Calculated properties

We ran TM on a substitutional Sr impurity at the Rb site in Rb2K2CdP2 (R-3m) (1 of 8 replaced) (remark: doubtful: it includes the strain energy of another functional's geometry) and found that its substitution energy is -0.38 eV. When Au9Sn (C2/m) is calculated with PBEsol, the average DOS within approximately ±0.2 eV of the Fermi level is 0.300 states/eV per atom, the Voigt–Reuss–Hill shear modulus is 16.90 GPa, the VRH Young's modulus is 48.90 GPa, the ν_VRH is 0.447, the polycrystalline longitudinal elastic wave velocity vl is 3.143 km s⁻¹ and the transverse wave speed cT in a polycrystalline solid is 0.972 km s⁻¹. When Sn4PtS10 (C2/m) is calculated with r2SCAN+D3(BJ), the theoretical electronic band gap is 1.68 eV. When neutral interstitial Te in MgCdZn4Te6 (Pmm2) (24-atom cell, chemical potentials of the pure elements) is calculated with r²SCAN, the E_form is 2.17 eV. When the (010) Sr2MgPt2Sn3 surface (Cm) (8.8 Å thick film) is calculated with PBEsol, the theoretical electronic band gap is 0.00 eV. When a substitutional Ta impurity at the Ti site (next to 8 Ga and 4 Ti) in Ti3Ga5 (Pmmm) (1 of 12 replaced) is calculated with r²SCAN, the substitution energy is 0.57 eV. We ran rVV10+SOC on the (110) TiAuAl surface (I4mm) (10.4 Å thick film) and found that its theoretical electronic band gap is 0.00 eV. When Mg2CdSe3 (C2/m) is calculated with MACE-MPA-0 (machine-learned potential), the formation enthalpy is -0.98 eV per atom. When a slab model of the (110) surface of RhCo (approx. thickness: 9 Å, orientation: {100} (parent cubic basis), substitution: Nb for outermost Co) is calculated with PBEsol, the E_vac − EF is 4.83 eV. When InTaO4 (C2/m) is calculated with PBEsol, the formation enthalpy is -2.37 eV per atom. When a substitutional In impurity at the Si site in Nb4SiC2 (Cmcm) (1 of 6 replaced) is calculated with PBEsol+DMFT, the long-time d-shell moment in the paramagnet (maximum over sites) is 0.087 μB and the largest equal-time local magnetic moment of any d shell is 1.691 μB. We ran r²SCAN on Ru2SiGe (P2_1) and found that its atomic volume is 13.7 Å3/atom. We ran PBEsol on Si substituting for N (6-fold site) in Mg5ZnN4 (Pmmn) (1 in 16) and found that its net spin magnetisation per cell is 1 μB and its highest spin magnetic moment among all atomic sites is 0.194 μB. We ran r2SCAN+D3(BJ) on a substitutional Ti impurity at the Zr site in ZrRu3C (Pm-3m) (1 of 8 replaced) and found that its substitution energy is 0.68 eV. We ran r²SCAN on a substitutional Sc impurity at the Ti site in TiPtCu4 (F-43m) (1 of 4 replaced) and found that its cell length a is 6.749 Å, its ⟨d⟩ from the doped site to its 16 NNs is 2.855 Å and its volume change per atom is 1.276 %. We ran PBEsol on a neutral Ru antisite on the Ga site in MnRuIrGa (R3m) (supercell size: 32 atoms) and found that its average outward displacement of the defect's nearest neighbors is 0.036 Å and its displacement d_max of the most displaced host atom is 0.229 Å.